With DFT (r2SCAN), we obtain for an O atom (bonded to 4 Zn; 2.91 Å from the defect) at interstitial H (charge -1; as H on metal; nearest metals In at 1.8 Å, Zn at 2.2 Å, Zn at 2.5 Å, In at 2.7 Å and In at 3.0 Å) in a-In-Zn-O (cation ratio In:Zn = 2:1) (remark: such values missed their lab check; a learned potential made the glass; usually not the lowest form at this charge; includes a lasting rearrangement of the glass) a C_Q(¹⁷O) of -1.64 MHz and a quadrupole asymmetry parameter η of 0.89.